hydroxylated α-Al$_2$O$_3$(0001) surface with 15.3 bridging OH groups per nm², band of the C-H stretch of CH bonded to two C and Hf (the higher in wavenumber of 2 such; 4 modes per cell) at the reacting site after the step O-H* + Hf(MeCp)2Me(OMe) → O-Hf(MeCp)2(OMe)* + CH4, 1.4 nm² cell by DFT-PBEsol (remark: such values missed their lab check in r2SCAN+rVV10; the product may have lower forms) -> harmonic vibrational frequency (intensity-weighted average) 3122 cm-1
ordered Ga$_{0.125}$Al$_{0.875}$N [Cm, no. 8], Pt$_{\mathrm{Al}}$, an ordered alloy, on the 2a site with 4 N neighbours at a mean 1.90 Å, in the growth that favours it most, with chemical potentials relative to the elements of -1.36 eV for Pt and -2.23 eV for Al by r2SCAN with HSE06 band edges (remark: not checked against measurements) -> defect formation energy at the valence band maximum (q = +2) 4.55 eV, defect formation energy at the valence band maximum (q = +1) 5.26 eV, defect formation energy at the valence band maximum (q = 0) 6.91 eV, defect formation energy at the valence band maximum (q = -1) 9.83 eV, defect formation energy at the valence band maximum (q = -2) 13.50 eV, formation energy (E$_F$ = E$_g$/2) 6.91 eV
chlorinated (-111)-oriented slab of monoclinic HfO$_2$ with 9.2 × 10¹⁴ chlorine atoms per cm², reaction Hf(NMe3)2* + 4 Cl* → Hf vacancy + HfCl4(NMe3)2(g) at a top Hf atom (originally bonded to 4 O and 3 Cl), 1.31 nm² cell by RPBE//r2SCAN+rVV10 (remark: not checked against measurements; a state may be metastable; includes the strain of a crowded layer; may include a rearrangement of the surface) -> etch product desorption energy -0.29 eV
Si vacancy (V_Si) near the interface of a coherent Si$_{0.5}$Ge$_{0.5}$ film on Si(001), 2.1 Å into the Si0.5Ge0.5 from interface 1, at a site bonded to 2 Ge + 2 Si by DFT-HSE06 (remark: one site in one model; a nearby site is lower; a lower state of another sort isn't counted; this method missed its lab check) -> disproportionation energy U_eff for 2 D^q → D^(q+1) + D^(q−1), q = -1 0.10 eV
bare RuAl(110), I atom (bonded to Si; one of 2 alike) of intact adsorbed SiI4, coverage 1.00 per nm² by RPBE ΔSCF on r2SCAN+rVV10 geometries (remark: not checked against measurements; at best metastable, as a reacted form is lower; a charge-transfer final state, so the main line may lie higher) -> I 3d5/2 binding energy shift relative to I bonded to Si in gas-phase SiI$_4$ (work function of the adsorbate-free surface added) -2.76 eV
RP-phase Sr$_2$TiO$_4$, (001) film at +2% biaxial strain, space group I4/mmm, the ideal Ruddlesden-Popper cell's axes a ≤ b by DFT (LDA) (remark: the same calculation in PBEsol on the r2SCAN+rVV10 structure missed its lab check) -> optical relative permittivity parallel to a 5.08, high-frequency dielectric constant along b 5.08, high-frequency dielectric constant along c 4.87
bare TiN(100) surface, surface Ti atom (bonded to 5 N, and to F of the adsorbate; 0.1 Å above the adsorbate-free surface's top heavy atom; one of 2 alike) beside reacted octafluorocyclobutane (split into C4F6 (on Ti) and 2 × F (on Ti)), coverage 0.86 per nm² by PBEsol ΔSCF on r2SCAN+rVV10 geometries (remark: its lab check passed, but had no case like this; its calibration, in a metal, may not carry over; other products may be lower) -> E$_B$(Ti 2p3/2) (E$_F$ = 0, calibrated to one experimental line) 455.48 eV
SiCl(CH$_3$)$_3$/Ni(111) adsorption system by rev-vdW-DF2 -> minimum bond length from adsorbed-species chlorine to surface nickel 2.44 Å, max. C-Si bond length (adsorbate) 1.87 Å, length of the Si–Cl bond in the adsorbed state 2.15 Å
ZnO (P63mc) with Mo on 2.08% of the Zn sites (8.8×10²⁰ cm⁻³), periodic array of neutral dopants, at the undoped r2SCAN lattice, no spin-orbit coupling by LAK on r2SCAN geometries (remark: not checked against measurements) -> mean energy of the lowest minority-spin Mo d level in the conduction band (above the valence band edge) 3.31 eV, bottom of the lowest minority-spin Mo d level in the conduction band (above the valence band edge) 3.26 eV, top of the lowest minority-spin Mo d level in the conduction band (above the valence band edge) 3.34 eV, filling of the lowest minority-spin Mo d level in the conduction band 0.0 %, share on Mo of the lowest minority-spin Mo d level in the conduction band 65 %
aqueous conversion of [MoO2(C3H4O3)(OH)(H2O)]⁻ (distorted octahedral, singlet, ligand bound by 1 alcohol O and 1 carboxyl O) to [MoO2(C3H5O3)(OH)2]⁻ (octahedral, singlet, ligand bound by 1 alcohol OH and 1 carboxyl O, protonated at coordinated alcohol O), balanced by liquid water; ligand, in any protonation state: L-lactate by ωB97M-V/SMD//B3LYP-D4 with no outer waters (remark: not checked against measurements) -> ΔG°(25 °C) 28.0 kJ/mol
the transition state of the gas-phase abstraction Cu(acac)2 + CH3 → Cu(CH3C(O)CHC(CH2)O)(acac) + CH4, triplet path; acac: acetylacetonate by ωB97X-D3(BJ) -> length of the breaking C–H bond 1.29 Å, C–H Mayer BO (bond being broken) 0.56, length of the developing carbon–hydrogen bond 1.40 Å, Mayer bond order between the bond-forming C and H atoms 0.49
elementary step HCOOH* → HCOO* + H* on Rh(111) precovered with 1.9 cyclopentadienyl groups per nm², 1.57 nm² cell by harmonic transition-state theory on rev-vdW-DF2 (remark: this method missed its lab check on clean surfaces' barriers; an adsorbed state may be short-lived) -> log10(k$_f$/s⁻¹) at 200 °C 12.4, log10(k$_f$/s⁻¹) at 300 °C 12.5, log10(k$_f$/s⁻¹) at 400 °C 12.6
hydroxylated rutile SnO2(110), with 4.7 terminal OH and 4.7 bridging OH per nm², surface O atom (bonded to H and 2 Sn; donating an H bond to O; 0.7 Å below the surface's top heavy atom; one of 6 alike) by r2SCAN ΔSCF on r2SCAN+rVV10 geometries (remark: its lab check passed, but had no case like this) -> O 1s core ionization energy (vacuum-level reference, calibrated using one measured peak) 537.29 eV, ΔBE(O 1s) vs. the substrate peak 1.28 eV, O 1s XPS shift due to initial-state effects, measured from the substrate's own peak 0.56 eV, final-state relaxation term in BE(O 1s) − BE(substrate O 1s) 0.72 eV
SiH$_2$ adsorbate on IrSi(011) with Si termination, indexed with axes b < a < c by rev-vdW-DF2 (remark: this method missed its lab check; some starts fell apart, so it may be short-lived) -> E$_f$ (vs. SiH$_4$(g), H$_2$(g)) -1.35 eV
Cl-covered Si(001)-2×1, strained by +1.5% in its plane, reaction GeH4(g) + Cl* → H* + GeH3Cl(g) (exchange with a surface group; the two bonds swap partners) at a surface Si atom, 2.44 nm² cell by RPBE//r2SCAN+rVV10 (remark: not checked against measurements) -> adsorption energy before reaction, E(adsorbed) − E(separated) 0.09 eV, net reaction energy including product desorption, from separated reactants to separated products 0.06 eV, reaction energy from separated reactants to adsorbed products, before desorption 0.93 eV, energy required to desorb the gaseous product -0.87 eV
wurtzite AlN with Ca on 4.17% of the cation sites and Ge on 4.17% of the cation sites, stress-free, one quasi-random Al44Ca2Ge2N48 cell by r2SCAN+rVV10 -> effective coordination of Al atoms 4.0, mean bond length around Al 1.893 Å, effective coordination of Ca atoms 4.0, mean bond length around Ca 2.216 Å, effective coordination of Ge atoms 4.0, mean bond length around Ge 1.876 Å